First-principles data

Q: What does transition-state theory on HSE06-D3(BJ)//r²SCAN+rVV10 give for the reaction O-Y(MeCp)2* + H2O → O-Y(MeCp)(OH)* + MeCpH (co-reactant's ligand exchange; following O-H* + Y(MeCp)3 → O-Y(MeCp)2* + MeCpH; the grafted Y is bonded to one O and one OH of the surface) on hydroxylated bixbyite Y2O3(111), with 3.1 bridging OH per nm² (1.94 nm² cell) (remark: r2SCAN+rVV10 missed its lab check on barriers; the barrier may be largely the molecule's release from another site; the products lie above the transition state)?
A: The log10 of the rate constant of crossing the barrier in s⁻¹ (from the adsorbed state, 400 °C) is 6.0.

Task: estimate the r²SCAN+rVV10//rev-vdW-DF2 result for bond cleavage in HCHO* yielding CH2* and O* on the (0001) facet of Ru after preadsorption of 1.9 C5H4Et per nm² (supercell area of 1.59 nm²) (remark: the same calculation in rev-vdW-DF2 missed its lab check on clean surfaces' barriers).
Answer: activation barrier from the adsorbed reactant 1.08 eV

Task: estimate the LAK on r²SCAN geometries result for the metal with the most spin at an O vacancy holding one H (charge 0; with one electron trapped on metals) in amorphous In-Zn-O with In:Zn = 1:5 (remark: not checked against measurements; a learned potential made the glass; the isotropic part lacks core polarization; such forms are almost never the stable ones; most sites may ionize in a larger cell; some sites aren't minima in HSE06; some sites have a separate and much higher structure than the next lower charge's).
Answer: isotropic ¹¹⁵In hyperfine coupling (mean over 6 sites where that is In) 3227 MHz, isotropic ¹¹⁵In hyperfine coupling (lowest of 6 sites where that is In) 1024 MHz, isotropic ¹¹⁵In hyperfine coupling (highest of 6 sites where that is In) 6540 MHz and scatter (1σ) of the isotropic ¹¹⁵In hyperfine coupling (over 6 sites where that is In) 1979 MHz

Task: estimate the optB86b-vdW on r²SCAN geometries result for Ir diffusion via vacancies in hexagonal Ti (P63/mmc) (substituting for Ti, as a complex with a vacant Ti site) (remark: not checked against measurements; a lower path may be missing).
Answer: migration barrier (within the (001) plane) 0.90 eV and top of the highest hop in which the guest moves (above the lowest guest-vacancy pair) 0.91 eV